DFT results

crystal & space group & system & method & remark & ionization energy [eV] & expt. \\
\hline
AlAs3Ga2 & Imm2, no. 44 & (0 1 0) facet, 18.1 Å film & PBE+D3 & - & 5.05 & - \\
As3Ga5Sb2 & C2, no. 5 & (1 0 0) facet, 18.8 Å film & DFT (PBE) & - & 4.32 & - \\
Li2SiO3 & Cmc21 & (110) surface, 4.6 Å film & HSE06@PBE & - & 7.82 & - \\
hafnium diselenide (HfSe2) & - & atomically thin sheet & DFT (LDA) & - & 5.79 & - \\
zincblende cadmium selenide & F-43m, no. 216 & (1 1 0) facet, 8.7 Å film & DFT (LDA) & - & 5.87 & CdSe (wurtzite, P63mc): ionisation energy 6.62 eV ((110) face, photothreshold) \\
TiO2(B) & C2/m & (100) surface, 11.6 Å film & LAK & doubtful: the cell's symmetry or starting geometry may have kept it from a lower structure & 6.40 & TiO2 (phase not stated): ionisation energy 7.3 eV \\
MoSSe & P63mc, no. 186 & atomically thin sheet, 4 layers & PBE+D3(BJ) & doubtful & 3.57 & - \\
lead monoxide (PbO) & - & Al-on-Pb substitution in a sheet, 25% Al & DFT (PBEsol) & doubtful & 2.69 & - \\
HfPtSSe3 & Pm, no. 6 & atomically thin sheet, 2 layers & DFT (LDA) & doubtful & 5.45 & - \\
Al2GaSb3 & Imm2, no. 44 & (0 1 0) facet, 13.0 Å film & DFT (LDA) & - & 4.75 & - \\
CNY & C2/m, no. 12 & (0 1 0) facet, 9.3 Å film & DFT (PBEsol) & - & 2.80 & - \\
ilmenite-type LN & R-3, no. 148 & (0001) facet, 14.2 Å film & DFT (PBEsol) & - & 6.74 & - \\
BiOS2Sb & - & atomically thin sheet & HSE06+D3(BJ) & doubtful & 5.36 & - \\
gray arsenic & R-3m, no. 166 & atomically thin sheet, 1 layer & r2SCAN+rVV10 & - & 5.57 & - \\
GeSe4Tl2Zn & I-42m, no. 121 & (1 0 0) facet, 11.9 Å film & DFT (LDA) & - & 5.74 & - \\
Sb2Se2Te & R3m & sheet, 1 layer & rev-vdW-DF2 & doubtful & 5.69 & - \\
In2PAs & P3m1 & (11-20) surface, 6.3 Å film & HSE06@PBE & - & 5.70 & - \\
GeSiO4 & C2221 & (110) surface, 15.0 Å film & DFT (PBEsol) & - & 8.29 & - \\
antifluorite disodium oxide & - & (1 1 1) facet, 16.0 Å film & DFT (PBEsol) & - & 3.10 & - \\
CsKBr2 & - & (11-20) film, about 7 Å thick & DFT (PBEsol) & - & 5.43 & - \\
HgZnS2 & P3m1 & (11-20) surface, 3.9 Å film & DFT (PBEsol) & - & 6.08 & - \\
Cd2MgSe3 & P63mc, no. 186 & (10-10) facet, 7.5 Å film & DFT (PBE) & - & 5.83 & - \\
BiLiSeTe & Pmn21, no. 31 & (1 0 0) facet, 4.5 Å film & DFT (PBEsol) & - & 4.88 & - \\
zincblende GeSi & - & (1 1 0) facet, 3.9 Å film, hydrogen-capped & DFT (PBEsol) & - & 4.97 & - \\
As4S3Se3 & Cm & sheet, 2 layers & r2SCAN+rVV10 & doubtful & 5.22 & - \\
Ge2S3Sn2Te & Pm, no. 6 & atomically thin sheet, 2 layers & rev-vdW-DF2 & doubtful & 4.84 & - \\
boron phosphide (BP) & - & (110)-cut slab, about 10 Å thick, with As for the outermost P & DFT (PBE) & - & 5.04 & - \\
GeSi5 & Imm2, no. 44 & (0 1 0) facet, 17.4 Å film, hydrogen-capped & DFT (r2SCAN) & - & 4.68 & - \\
bismuthyl bromide (BiOBr) & - & Sn-on-Bi substitution in a sheet, 1 in 8 & DFT (PBEsol) & doubtful & 6.02 & - \\
Hg4Te5Zn & Imm2, no. 44 & (1 0 0) facet, 9.0 Å film & DFT (LDA) & - & 5.07 & - \\
AlGaSb2 & Cm, no. 8 & (0 1 0) facet, 11.0 Å film & DFT (LDA) & - & 4.75 & - \\
Ge4SiSn & Imm2, no. 44 & (0 1 0) facet, 6.2 Å film, hydrogen-capped & DFT (PBEsol) & - & 4.47 & - \\